Computed values

RPBE on r2SCAN+rVV10 geometries predicts that a wurtzite-type Al<sub>0.67</sub>Sc<sub>0.33</sub>N(0001) capacitor with Ti-terminated TiN(111) electrodes at zero bias (8 cation planes thick, ordered alloy with zigzag chains of the rarer cation, rock-salt TiN strained to fit the film, abrupt single-domain model) (remark: the same calculation in HSE06 missed its lab check; the electrode is strained by up to 5.6%) has an electron barrier Φ<sub>e</sub> at the interface with negative bound polarization charge of 0.64 eV, a φ<sub>Bn</sub> at the interface where P points from the film into the electrode of 1.62 eV, an E<sub>F</sub> − E<sub>V</sub> at the interface that the polarisation points away from of 2.42 eV and a p-type Schottky barrier with polarisation pointing towards the interface of 1.44 eV. PBEsol on r2SCAN+rVV10 geometries gives a shorted SrRuO<sub>3</sub>(001)/BaTiO<sub>3</sub>(001)/SrRuO<sub>3</sub>(001) MFM stack (tetragonal P4mm ferroelectric, RuO<sub>2</sub> electrode termination) (17 cation planes thick, ending in BaO, cubic perovskite SrRuO3 strained to fit the film, abrupt single-domain model, with Ca in place of all the outermost cations at its top interface, polarized toward the top interface) (remark: the same calculation in HSE06 missed its lab check; sensitive to spin; a band edge may be pinned at the Fermi level) an electron barrier Φ<sub>e</sub> at the interface with negative bound polarization charge of 0.81 eV, a φ<sub>Bn</sub> at the interface where P points from the film into the electrode of 0.15 eV, an E<sub>F</sub> − E<sub>V</sub> at the interface that the polarisation points away from of 1.00 eV and a p-type Schottky barrier with polarisation pointing towards the interface of 1.65 eV. HSE06 band edges on the r2SCAN+rVV10 line-up gives a wurtzite-type Zn<sub>0.67</sub>Mg<sub>0.33</sub>O(0001) capacitor with Nb-terminated NbN(111) electrodes at zero bias (8 cation planes thick, ordered alloy with zigzag chains of the rarer cation, rock-salt NbN strained to fit the film, single domain) (remark: this method missed its lab check; an interface reacted; carriers spilled into the film in r2SCAN+rVV10, so barriers and fields reflect a pinned band edge, not the interface) an electron barrier Φ<sub>e</sub> at the interface with negative bound polarization charge of 0.36 eV, a φ<sub>Bn</sub> at the interface where P points from the film into the electrode of -0.38 eV, an E<sub>F</sub> − E<sub>V</sub> at the interface that the polarisation points away from of 3.12 eV and a p-type Schottky barrier with polarisation pointing towards the interface of 3.86 eV. HSE06 band edges on the r2SCAN+rVV10 line-up predicts that a wurtzite-phase Al<sub>0.67</sub>Sc<sub>0.33</sub>N (0001) layer between two grounded Ru (0001) contacts (8 cation planes thick, ordered alloy with zigzag chains of the rarer cation, hcp Ru strained to fit the film, abrupt single-domain model) (remark: this method missed its lab check) has an electron barrier Φ<sub>e</sub> at the interface with negative bound polarization charge of 1.79 eV, a φ<sub>Bn</sub> at the interface where P points from the film into the electrode of 2.08 eV, an E<sub>F</sub> − E<sub>V</sub> at the interface that the polarisation points away from of 2.46 eV and a p-type Schottky barrier with polarisation pointing towards the interface of 2.17 eV. PBEsol with a finer k-mesh on r2SCAN+rVV10 geometries predicts that a shorted capacitor of wurtzite Al0.67Sc0.33N (0001) between Mo(110) electrodes (8 cation planes thick, ordered alloy with zigzag chains of the rarer cation, bcc Mo strained to fit the film, abrupt single-domain model, with 1 N added for each outermost cation at its top interface, polarized toward the top interface) (remark: the same calculation in HSE06 missed its lab check) has an electron barrier Φ<sub>e</sub> at the interface with negative bound polarization charge of 0.88 eV, a φ<sub>Bn</sub> at the interface where P points from the film into the electrode of 1.75 eV, an E<sub>F</sub> − E<sub>V</sub> at the interface that the polarisation points away from of 2.04 eV and a p-type Schottky barrier with polarisation pointing towards the interface of 1.17 eV. PBEsol on r2SCAN+rVV10 geometries gives a shorted capacitor of tetragonal (P4mm) PbTiO3 (001) between Pt(001) electrodes (17 cation planes thick, ending in TiO2, fcc Pt strained to fit the film, abrupt single-domain model, with Sn in place of all the outermost cations at its top interface, polarized away from the top interface) (remark: the same calculation in HSE06 missed its lab check) an electron barrier Φ<sub>e</sub> at the interface with negative bound polarization charge of 0.65 eV, a φ<sub>Bn</sub> at the interface where P points from the film into the electrode of 0.35 eV, an E<sub>F</sub> − E<sub>V</sub> at the interface that the polarisation points away from of 1.05 eV and a p-type Schottky barrier with polarisation pointing towards the interface of 1.35 eV. TASK on r2SCAN+rVV10 geometries gives a short-circuited W(110)/Hf<sub>0.5</sub>Zr<sub>0.5</sub>O<sub>2</sub>(001)/W(110) capacitor with a polar Pca2_1 film (8 cation planes thick, ordered alloy, bcc W strained to fit the film, abrupt single-domain model, polarization counted from cubic fluorite, with Nb in place of all the outermost cations and 1/2 O added for each outermost cation at its top interface, polarized away from the top interface) (remark: the same calculation in HSE06 missed its lab check) an electron barrier Φ<sub>e</sub> at the interface with negative bound polarization charge of 2.07 eV, a φ<sub>Bn</sub> at the interface where P points from the film into the electrode of 2.29 eV, an E<sub>F</sub> − E<sub>V</sub> at the interface that the polarisation points away from of 3.29 eV and a p-type Schottky barrier with polarisation pointing towards the interface of 3.07 eV. spin-polarized r2SCAN+rVV10 on geometries relaxed without spin predicts that a shorted SrRuO<sub>3</sub>(001)/PbTiO<sub>3</sub>(001)/SrRuO<sub>3</sub>(001) MFM stack (tetragonal P4mm ferroelectric, SrO electrode termination) (17 cation planes thick, ending in TiO2, cubic perovskite SrRuO3 strained to fit the film, abrupt single-domain model) (remark: the same calculation in HSE06 missed its lab check; sensitive to spin; carriers spilled into the film in r2SCAN+rVV10, so barriers and fields reflect a pinned band edge, not the interface) has an electron barrier Φ<sub>e</sub> at the interface with negative bound polarization charge of 1.24 eV, a φ<sub>Bn</sub> at the interface where P points from the film into the electrode of -0.05 eV, an E<sub>F</sub> − E<sub>V</sub> at the interface that the polarisation points away from of 0.69 eV and a p-type Schottky barrier with polarisation pointing towards the interface of 1.98 eV. LDA on r2SCAN+rVV10 geometries gives a shorted capacitor of wurtzite GaN (0001) between Si-ended NiSi2(111) electrodes (8 cation planes thick, fluorite-type NiSi2 strained to fit the film, abrupt single-domain model) (remark: the same calculation in HSE06 missed its lab check; carriers spilled into the film in r2SCAN+rVV10, so barriers and fields reflect a pinned band edge, not the interface; in GaN, electron barriers came out too high and hole barriers too low) an electron barrier Φ<sub>e</sub> at the interface with negative bound polarization charge of -0.29 eV, a φ<sub>Bn</sub> at the interface where P points from the film into the electrode of 0.68 eV, an E<sub>F</sub> − E<sub>V</sub> at the interface that the polarisation points away from of 2.25 eV and a p-type Schottky barrier with polarisation pointing towards the interface of 1.27 eV. PBEsol on r2SCAN+rVV10 geometries gives a short-circuited Mo(110)/Hf<sub>0.5</sub>Zr<sub>0.5</sub>O<sub>2</sub>(001)/Mo(110) capacitor with a polar Pca2_1 film (8 cation planes thick, ordered alloy, bcc Mo strained to fit the film, abrupt single-domain model, polarization counted from cubic fluorite, with Ti in place of all the outermost cations at its top interface, polarized toward the top interface) (remark: the same calculation in HSE06 missed its lab check) an electron barrier Φ<sub>e</sub> at the interface with negative bound polarization charge of 1.51 eV, a φ<sub>Bn</sub> at the interface where P points from the film into the electrode of 1.70 eV, an E<sub>F</sub> − E<sub>V</sub> at the interface that the polarisation points away from of 2.55 eV and a p-type Schottky barrier with polarisation pointing towards the interface of 2.35 eV. RPBE on r2SCAN+rVV10 geometries gives a shorted capacitor of polar (Pca21) Hf0.5Zr0.5O2 (001) between Re(0001) electrodes (8 cation planes thick, ordered alloy, hcp Re strained to fit the film, abrupt single-domain model, polarization counted from cubic fluorite) (remark: the same calculation in HSE06 missed its lab check; the electrode is strained by up to 5.5%) an electron barrier Φ<sub>e</sub> at the interface with negative bound polarization charge of 1.48 eV, a φ<sub>Bn</sub> at the interface where P points from the film into the electrode of 2.04 eV, an E<sub>F</sub> − E<sub>V</sub> at the interface that the polarisation points away from of 2.70 eV and a p-type Schottky barrier with polarisation pointing towards the interface of 2.14 eV. LDA on r2SCAN+rVV10 geometries predicts that a wurtzite-phase Ga<sub>0.67</sub>Sc<sub>0.33</sub>N (0001) layer between two grounded Ti (0001) contacts (8 cation planes thick, ordered alloy with zigzag chains of the rarer cation, hcp Ti strained to fit the film, single domain) (remark: the same calculation in HSE06 missed its lab check; an electrode reconstructed; an interface reacted) has an electron barrier Φ<sub>e</sub> at the interface with negative bound polarization charge of 0.86 eV, a φ<sub>Bn</sub> at the interface where P points from the film into the electrode of 1.40 eV, an E<sub>F</sub> − E<sub>V</sub> at the interface that the polarisation points away from of 2.23 eV and a p-type Schottky barrier with polarisation pointing towards the interface of 1.69 eV. HSE06 band edges on the r2SCAN+rVV10 line-up gives a wurtzite Al<sub>0.67</sub>Sc<sub>0.33</sub>N(0001) capacitor with B-terminated ZrB<sub>2</sub>(0001) electrodes under short-circuit boundary conditions (8 cation planes thick, ordered alloy with zigzag chains of the rarer cation, AlB2-type ZrB2 strained to fit the film, abrupt single-domain model) (remark: this method missed its lab check) an electron barrier Φ<sub>e</sub> at the interface with negative bound polarization charge of 1.55 eV, a φ<sub>Bn</sub> at the interface where P points from the film into the electrode of 2.66 eV, an E<sub>F</sub> − E<sub>V</sub> at the interface that the polarisation points away from of 2.87 eV and a p-type Schottky barrier with polarisation pointing towards the interface of 1.77 eV. TASK on r2SCAN+rVV10 geometries gives a short-circuited TiN(001)/PbTiO<sub>3</sub>(001)/TiN(001) heterostructure with PbTiO<sub>3</sub> in the tetragonal P4mm phase (16 cation planes thick, ending in TiO2 below and PbO above, rock-salt TiN strained to fit the film, abrupt single-domain model, polarized away from the top interface) (remark: the same calculation in HSE06 missed its lab check; the electrode is strained by up to 8.1%; sensitive to the k-mesh; carriers spilled into the film in r2SCAN+rVV10, so barriers and fields reflect a pinned band edge, not the interface) an electron barrier Φ<sub>e</sub> at the interface with negative bound polarization charge of -0.11 eV, a φ<sub>Bn</sub> at the interface where P points from the film into the electrode of -0.27 eV, an E<sub>F</sub> − E<sub>V</sub> at the interface that the polarisation points away from of 2.61 eV and a p-type Schottky barrier with polarisation pointing towards the interface of 2.77 eV. PBEsol on r2SCAN+rVV10 geometries gives FE Hf<sub>0.5</sub>Zr<sub>0.5</sub>O<sub>2</sub>(001) (Pca2_1) between Si-terminated CoSi<sub>2</sub>(001) plates with no voltage across them (8 cation planes thick, ordered alloy, fluorite-type CoSi2 strained to fit the film, abrupt single-domain model, polarization counted from cubic fluorite) (remark: the same calculation in HSE06 missed its lab check; the electrode is strained by up to 5.1%) an electron barrier Φ<sub>e</sub> at the interface with negative bound polarization charge of 1.32 eV, a φ<sub>Bn</sub> at the interface where P points from the film into the electrode of 1.24 eV, an E<sub>F</sub> − E<sub>V</sub> at the interface that the polarisation points away from of 2.69 eV and a p-type Schottky barrier with polarisation pointing towards the interface of 2.77 eV. r2SCAN+rVV10 predicts that (0001)-oriented wurtzite AlN between shorted (110)-oriented nickel electrodes (8 cation planes thick, fcc Ni strained to fit the film, abrupt single-domain model) (remark: the same calculation in HSE06 missed its lab check) has an electron barrier Φ<sub>e</sub> at the interface with negative bound polarization charge of 3.39 eV, a φ<sub>Bn</sub> at the interface where P points from the film into the electrode of 2.71 eV, an E<sub>F</sub> − E<sub>V</sub> at the interface that the polarisation points away from of 1.52 eV and a p-type Schottky barrier with polarisation pointing towards the interface of 2.20 eV. TASK on r2SCAN+rVV10 geometries predicts that a short-circuited Ru(0001)/Hf<sub>0.5</sub>Zr<sub>0.5</sub>O<sub>2</sub>(111)/Ru(0001) capacitor with a polar Pca2_1 film (6 cation planes thick, ordered alloy, hcp Ru strained to fit the film, abrupt single-domain model, polarization counted from cubic fluorite, with 1/2 O removed and 1/2 F added for each outermost cation at its top interface, polarized toward the top interface) (remark: the same calculation in HSE06 missed its lab check) has an electron barrier Φ<sub>e</sub> at the interface with negative bound polarization charge of 2.14 eV, a φ<sub>Bn</sub> at the interface where P points from the film into the electrode of 2.26 eV, an E<sub>F</sub> − E<sub>V</sub> at the interface that the polarisation points away from of 3.15 eV and a p-type Schottky barrier with polarisation pointing towards the interface of 3.03 eV. RPBE on r2SCAN+rVV10 geometries predicts that (0001)-oriented wurtzite Al<sub>0.67</sub>Sc<sub>0.33</sub>N between shorted (111)-oriented platinum electrodes (12 cation planes thick, ordered alloy with zigzag chains of the rarer cation, fcc Pt strained to fit the film, abrupt single-domain model) (remark: the same calculation in HSE06 missed its lab check) has an electron barrier Φ<sub>e</sub> at the interface with negative bound polarization charge of 1.65 eV, a φ<sub>Bn</sub> at the interface where P points from the film into the electrode of 1.95 eV, an E<sub>F</sub> − E<sub>V</sub> at the interface that the polarisation points away from of 1.33 eV and a p-type Schottky barrier with polarisation pointing towards the interface of 1.03 eV. RPBE on r2SCAN+rVV10 geometries predicts that (0001)-oriented wurtzite Al<sub>0.75</sub>Sc<sub>0.25</sub>N between shorted (110)-oriented molybdenum electrodes (8 cation planes thick, ordered alloy with zigzag chains of the rarer cation, bcc Mo strained to fit the film, abrupt single-domain model) (remark: the same calculation in HSE06 missed its lab check; the electrode is strained by up to 6.3%) has an electron barrier Φ<sub>e</sub> at the interface with negative bound polarization charge of 1.28 eV, a φ<sub>Bn</sub> at the interface where P points from the film into the electrode of 2.03 eV, an E<sub>F</sub> − E<sub>V</sub> at the interface that the polarisation points away from of 2.53 eV and a p-type Schottky barrier with polarisation pointing towards the interface of 1.78 eV. r2SCAN+rVV10 gives a shorted capacitor of wurtzite Al0.67Sc0.33N (0001) on Pt(111) and under Al(111) (8 cation planes thick, ordered alloy with zigzag chains of the rarer cation, fcc Pt and fcc Al strained to fit the film, abrupt single-domain model, polarized away from the top interface) (remark: the same calculation in HSE06 missed its lab check; an electrode reconstructed) an electron barrier Φ<sub>e</sub> at the interface with negative bound polarization charge of 1.07 eV, a φ<sub>Bn</sub> at the interface where P points from the film into the electrode of 2.26 eV, an E<sub>F</sub> − E<sub>V</sub> at the interface that the polarisation points away from of 2.39 eV and a p-type Schottky barrier with polarisation pointing towards the interface of 1.20 eV. TASK on r2SCAN+rVV10 geometries gives (0001)-oriented wurtzite AlN between shorted (110)-oriented aluminum electrodes (8 cation planes thick, fcc Al strained to fit the film, abrupt single-domain model) (remark: the same calculation in HSE06 missed its lab check) an electron barrier Φ<sub>e</sub> at the interface with negative bound polarization charge of 3.17 eV, a φ<sub>Bn</sub> at the interface where P points from the film into the electrode of 3.27 eV, an E<sub>F</sub> − E<sub>V</sub> at the interface that the polarisation points away from of 2.83 eV and a p-type Schottky barrier with polarisation pointing towards the interface of 2.73 eV. spin-polarized r2SCAN+rVV10 on geometries relaxed without spin predicts that a polar orthorhombic Hf<sub>0.5</sub>Zr<sub>0.5</sub>O<sub>2</sub>(111) thin film (space group Pca2_1) with chromium (111) top and bottom electrodes shorted together (6 cation planes thick, ordered alloy, bcc Cr strained to fit the film, abrupt single-domain model, polarization counted from cubic fluorite) (remark: the same calculation in HSE06 missed its lab check; the electrode is strained by up to 6.0%; sensitive to spin) has an electron barrier Φ<sub>e</sub> at the interface with negative bound polarization charge of 0.94 eV, a φ<sub>Bn</sub> at the interface where P points from the film into the electrode of 1.48 eV, an E<sub>F</sub> − E<sub>V</sub> at the interface that the polarisation points away from of 3.66 eV and a p-type Schottky barrier with polarisation pointing towards the interface of 3.13 eV. PBEsol with a finer k-mesh on r2SCAN+rVV10 geometries predicts that FE ZrO<sub>2</sub>(111) (Pca2_1) between Si-terminated CoSi<sub>2</sub>(111) plates with no voltage across them (6 cation planes thick, fluorite-type CoSi2 strained to fit the film, abrupt single-domain model, polarization counted from cubic fluorite) (remark: the same calculation in HSE06 missed its lab check) has an electron barrier Φ<sub>e</sub> at the interface with negative bound polarization charge of 1.11 eV, a φ<sub>Bn</sub> at the interface where P points from the film into the electrode of 1.21 eV, an E<sub>F</sub> − E<sub>V</sub> at the interface that the polarisation points away from of 2.75 eV and a p-type Schottky barrier with polarisation pointing towards the interface of 2.64 eV. PBEsol on r2SCAN+rVV10 geometries gives a short-circuited capacitor of tetragonal P4mm PbTiO<sub>3</sub>(001) with Co-terminated CoAl(001) electrodes (17 cation planes thick, ending in TiO2, CsCl-type CoAl strained to fit the film, abrupt single-domain model) (remark: the same calculation in HSE06 missed its lab check; carriers spilled into the film in r2SCAN+rVV10, so barriers and fields reflect a pinned band edge, not the interface) an electron barrier Φ<sub>e</sub> at the interface with negative bound polarization charge of 0.70 eV, a φ<sub>Bn</sub> at the interface where P points from the film into the electrode of -0.30 eV, an E<sub>F</sub> − E<sub>V</sub> at the interface that the polarisation points away from of 0.96 eV and a p-type Schottky barrier with polarisation pointing towards the interface of 1.96 eV.